Formula & Symmetry & System & Method & Remark & Result & measured \\
\hline
AlTi2N & R3m & - & HISS & - & calculated band gap 0.0 eV & AlTi2N (MAX phase, P63/mmc): band gap 0 eV (a metal, no gap) \\
CaCrO4 & I41/amd & - & DFT-PBEsol & without LO-TO splitting & highest-frequency Γ mode without LO–TO splitting 942 1/cm & - \\
Pb3GeSe4 & R-3m & - & optB88-vdW & - & calculated band gap 0.1 eV & - \\
Co4Ca4BCSi2 & C2/m & - & DFT (r2SCAN) & - & average bond length from C to its 2 closest atoms 1.735 Å; average bond length from B to its 2 closest atoms 1.826 Å & - \\
BeGePAs & I212121 & - & DD-r2SCANH & - & calculated band gap 1.4 eV & - \\
ZrRu3Si2 & P-3m1 & - & PET-OMAD-S (machine-learned potential) & - & volume 14 Å³ per atom & - \\
MgSiO3 & P21/m & - & DFT-PBEsol & - & conduction-band effective mass 0.44 m_0 & - \\
Ta & Im-3m & -1% biaxial strain in the (111) plane & PET-OMAD-S (machine-learned potential) & - & E_strain 1.331 meV per atom; half-trace of the in-plane stress tensor (compression negative) -1.290 GPa & - \\
Ti2Hf2CN3 & P-3m1 & - & OFR2 & - & ΔE_f -1.6 eV/atom & - \\
Pd3Al & I4/mcm & - & r2SCAN+SOC & - & volume 15 Å³ per atom & - \\
Mg3BeSe4 & I-42m & - & evGW0@r2SCAN & - & calculated min. direct gap 4.597 eV & - \\
GaPt5 & P-62m & - & DFT-PBEsol & - & DOS within ~0.2 eV of E_F 1.028 states/eV per atom; Hill-averaged shear modulus G_H 48.92 GPa; Hill-averaged Young's modulus 138.0 GPa; elastic stiffness constant C11 339.9 GPa; elastic stiffness constant C12 228.0 GPa; elastic stiffness constant C13 207.6 GPa & - \\
CaB2SiS6 & P1 & - & DFT-PBEsol & - & volume 18 Å³ per atom & - \\
Al2PSb & R3m & ε_[0001] = +0.75%, uniaxial & MACE-MPA-0 (machine-learned potential) & - & volume 25 Å³ per atom & - \\
SnSiGe2 & P3m1 & - & hybrid DFT (HSE06) & - & volume 25 Å³ per atom & - \\
SrSbAsO6 & P312 & - & LAK & - & conduction-band effective mass 0.41 m_0 & - \\